Simulation summary

the gas-phase ligand exchange WH2Cl4 + AlH3 → WH3Cl3 + AlH2Cl; ωB97X-D3(BJ); distance between the newly bonded W and H atoms in the first product: 1.66 angstrom; Mayer bond order of the new W-H bond in the first product: 0.89; charge on W in the first product from Hirshfeld population analysis: 0.44 e; r(Al–Cl) for the bond formed in the second product: 2.10 angstrom; MBO(Al–Cl) for the new bond in the second product: 1.18; Hirshfeld atomic charge of Al in the second reaction product: 0.52 e